First-principles data

When the (110) surface of Ni5Ga4Al (P4/mmm) (6.1 Å film) is calculated with GGA-PBEsol, the DOS within ~0.2 eV of EF is 0.600 states/eV per atom.

When the molybdenum cobalt silicide MoCo3Si5 (P3m1) is calculated with HSE06 hybrid DFT, the DOS within ~0.2 eV of EF is 0.157 states/eV per atom.

We ran BLYP on the (100) surface of ZrIrPtZn (I-4m2) (6.1 Å film) and found that its DOS within ~0.2 eV of EF is 0.854 states/eV per atom.

When the (1 1 0) facet of Mg3Zn2In intermetallic (P4/mmm) (slab thickness = 9.2 Å) is calculated with HSE06 hybrid DFT (remark: doubtful), the DOS within ~0.2 eV of EF is 0.412 states/eV per atom.

When the (1 0 0) facet of Zr2Co2Sn intermetallic (Cmmm) (slab thickness = 5.8 Å) is calculated with HSE06 hybrid DFT, the DOS within ~0.2 eV of EF is 0.685 states/eV per atom.

When the (0001) facet of Mg3Zr4 intermetallic (P6_3/m) (slab thickness = 5.0 Å) is calculated with r2SCAN meta-GGA, the DOS within ~0.2 eV of EF is 1.130 states/eV per atom.

When the (1 0 0) facet of Co3Cu4 intermetallic (I4mm) (slab thickness = 5.0 Å) is calculated with r2SCAN meta-GGA (remark: doubtful: the cells may differ in a second way, such as a distortion that only some of them made, so their differences needn't come from the stated change), the DOS within ~0.2 eV of EF is 0.589 states/eV per atom and the spin polarization ratio near the Fermi energy is -41.86 %.

When Ti3GeC(1 1 0) surface (Cmcm) (slab thickness = 12.1 Å) is calculated with r2SCAN meta-GGA, the DOS within ~0.2 eV of EF is 0.730 states/eV per atom.